Calculated properties

a shorted capacitor of tetragonal (P4mm) KNbO3 (001) between Ni-ended NiAl(001) electrodes, 16 cation planes thick, ending in NbO2 below and KO above, CsCl-type NiAl strained to fit the film, abrupt single-domain model, polarized toward the top interface, reached by spontaneous reversal from the opposite polarity, planes counted from the interface that the polarization points away from | r2SCAN+rVV10 (remark: not checked against measurements) | mean Bader charge per cation in cation plane 13 2.85 e | mean Bader charge per cation in cation plane 14 0.83 e | mean Bader charge per cation in cation plane 15 2.80 e | mean Bader charge per cation in cation plane 16 0.78 e
a shorted capacitor of tetragonal (P4mm) KNbO3 (001) between Pt(001) electrodes, 16 cation planes thick, ending in NbO2 below and KO above, fcc Pt strained to fit the film, abrupt single-domain model, polarized toward the top interface, planes counted from the interface that the polarization points away from | r2SCAN+rVV10 (remark: not checked against measurements) | mean Bader charge per cation in cation plane 13 2.84 e | mean Bader charge per cation in cation plane 14 0.83 e | mean Bader charge per cation in cation plane 15 2.80 e | mean Bader charge per cation in cation plane 16 0.80 e
shorted capacitor of tetragonal (P4mm) BaTiO3 (001) on SrO-ended SrRuO3(001) and under Au(001), 17 cation planes thick, ending in TiO2, cubic perovskite SrRuO3 and fcc Au strained to fit the film, abrupt single-domain model, polarized away from the top interface, reached by spontaneous reversal from the opposite polarity, planes counted from the interface that the polarization points away from | r2SCAN+rVV10 (remark: not checked against measurements) | mean Bader charge per cation in cation plane 13 2.30 e | mean Bader charge per cation in cation plane 14 1.56 e | mean Bader charge per cation in cation plane 15 2.30 e | mean Bader charge per cation in cation plane 16 1.56 e | mean Bader charge per cation in cation plane 17 2.29 e